Compound & Space group & Case & Method & d_min(H–S), q = +1 [Å] & d_min(H–Cd), q = -1 [Å] \\
\hline
zinc-blende CdS & F-43m & interstitial H & DD-RSH-CAM & 1.34 & 2.08 \\